## low-density amorphous InGaZnO4 (5.53 g/cm³), O atom (bonded to 1 In, 1 Ga and 2 Zn at 1.85 to 2.28 Å), quenched, defect-free, sample ID 2
HSE06 on r2SCAN geometries results
remark: such values missed their lab check; a learned potential made the glass
¹⁷O QCC (C_Q): -3.98 MHz